| crystal | space group | functional | mean Ru–neighbor distance (8 nearest neighbors) [Å] | mean Pt–neighbor distance (8 nearest neighbors) [Å] |
|---|---|---|---|---|
| RuPt5Al6 | C2/m, monoclinic | DFT (r2SCAN) | 2.639 | 2.660 |